First-principles data

harmonic transition-state theory on RPBE//rev-vdW-DF2 run on reaction CoCp(CO)2* → Co(cyclo[CCHCHCHCH])(CO)2* + H* on Si-terminated CoSi2(111) precovered with 3.4 (Cp) per nm², lateral cell area: 1.49 nm² (remark: the barrier may be far too high, as the path may not begin at the reactant's lowest pose; the surface itself rearranges; the layer rearranges into a higher form than its reference, and a lower one may exist; the search may have missed a lower arrangement of the layer; may be too fast, as any rise to the separated fragments isn't counted; the reactant is unbound in this method, so this means little) finished: log10 of the forward rate constant in s⁻¹ at 200 °C = -25.5, log10 of the forward rate constant in s⁻¹ at 300 °C = -19.4, log10 of the forward rate constant in s⁻¹ at 400 °C = -15.1
a collision-limit estimate on r2SCAN-D4//PBE0-D3(BJ) run on gas-phase reaction MoCl4(NCMe)2 → MoCl4(NCMe) + MeCN, NCMe: acetonitrile (remark: not checked against measurements) finished: log10(k∞,max/s⁻¹) at 200 °C = 12.0